Within SevenNet-l3i5 (machine-learned potential), Mg$_{2}$TiO$_{4}$ in P$\bar{3}$m1, no. 164 is found to have a formation energy from the elements of -2.8 eV per atom. In the lab, Mg2TiO4 (Fd-3m) shows a formation enthalpy of -2164 kJ/mol (298 K). Within DFT (PBEsol), Ag3Cu in P4/mmm is found to have a formation energy from the elements of 0.1 eV per atom. half-Heusler NbIrGe in F-43m was studied in r2SCAN meta-GGA, where its electron effective mass equals 0.25 m_e. Sn$_{2}$HfSiO$_{8}$ in Cmmm, no. 65 (same cell size and shape as Sn$_{2}$GeSiO$_{8}$) was studied in HSE06+BSE, where its refractive index at 589 nm including excitonic effects equals 1.947. Within HSE06 hybrid DFT, AlB$_{4}$N$_{5}$ in R3m, no. 160 (ε$_{biax}$ = +1% in the (0001) plane, all other strains zero) is found to have a calculated direct band gap of 5.644 eV. Within rSCAN, ScPt$_{2}$Cu in I4/mmm, no. 139 (remark: doubtful: it includes the strain energy of another functional's geometry) is found to have a formation energy from the elements of -0.9 eV per atom. RuAlCl$_{6}$ in R$\bar{3}$m, no. 166 (uniaxial [0001] strain of +1%) was studied in rVV10 (remark: not the ground state), where its cell volume per atom equals 30 Å3/atom. Hf2MoAl3 in R-3m was studied in rMS-RPBEl, where its D(E) averaged from about 0.2 eV below to about 0.2 eV above E$_{F}$ equals 0.662 states/eV per atom. In$_{3}$Al$_{4}$P$_{6}$As in R3m, no. 160 was studied in r2SCAN meta-GGA, where its cell length a equals 4.021 angstrom, its c-axis length equals 69.07 angstrom, its mass density equals 3.673 g/cc and its avg. NN distance r$_{NN}$ equals 2.417 angstrom. LaPtAs in I41md (+3% biaxial strain in the (110) plane) was studied in r2SCAN meta-GGA, where its cell length a equals 4.247 angstrom, its c-axis length equals 15.61 angstrom, its mass density equals 9.662 g/cc, its avg. NN distance r$_{NN}$ equals 2.729 angstrom, its shortest La–neighbor distance in the first coordination shell equals 3.169 angstrom and its first-shell La bond distance (max.) equals 3.401 angstrom. Within AM05, Ti$_{4}$S$_{5}$ in I4/m, no. 87 is found to have a D(E) averaged from about 0.2 eV below to about 0.2 eV above E$_{F}$ of 0.795 states/eV per atom. Within optB88-vdW, SrAg2Te2 in P-3m1 is found to have a cell volume per atom of 30 Å3/atom.